According to PBE+D3(BJ), HfSnS4 [P-3m1] (in the unit cell of HfSnSe4) has a C33 of 7.46 GPa and a C44 of 5.49 GPa.

At the DFT-r2SCAN level, Sn2CdZnO4 [P4/mmm] shows a C33 of 185.8 GPa, a C44 of 35.68 GPa, a Hill-averaged Poisson ratio of 0.372, a longitudinal acoustic velocity (polycrystalline average) of 4.916 km/s, an aggregate shear-wave velocity VS of 2.219 km/s and a ΘD (elastic) of 309.2 K.

At the DFT-PBEsol level, RuNiSi4 [P4/mmm] shows a C33 of 223.2 GPa, a C44 of 71.49 GPa, a Drude plasma energy ħω_p averaged over directions of 5.118 eV, an unscreened plasma energy in the basal plane of 5.432 eV, an intraband plasma energy for polarisation parallel to the c axis of 4.423 eV and a direction-averaged ρλ of 13.00 10⁻¹⁶ Ω m².

According to DFT-PBE, Cd2ZnS3 [P3m1] has a C33 of 105.8 GPa, a C44 of 17.48 GPa, a Hill-averaged Poisson ratio of 0.341, a longitudinal acoustic velocity (polycrystalline average) of 4.354 km/s, an aggregate shear-wave velocity VS of 2.137 km/s and a ΘD (elastic) of 247.4 K.

According to DFT-PBEsol, ordered Rb0.5Li0.5Ta0.5Nb0.5O3 [R3] (in the unit cell of KLiTaNbO6) has a C33 of 218.0 GPa, a C44 of 7.90 GPa and a Hill-averaged Poisson ratio of 0.326.

At the PBE+D3(BJ) level, MoSeTe [P63mc] shows a C33 of 72.05 GPa, a C44 of 26.97 GPa, a Hill-averaged Poisson ratio of 0.192 and a hole conductivity effective mass (directional harmonic mean) of 1.083 m_e.

According to DFT-PBE, CaMg2Bi2 [P-3m1] (in the unit cell of CaMg2Sb2) has a C33 of 71.11 GPa, a C44 of 28.29 GPa, a Hill-averaged Poisson ratio of 0.264, a longitudinal acoustic velocity (polycrystalline average) of 3.675 km/s, an aggregate shear-wave velocity VS of 2.081 km/s and a ΘD (elastic) of 224.5 K.

According to DFT (LDA), BiInSb2Te6 [R3m] has a C33 of 49.34 GPa and a C44 of 12.73 GPa.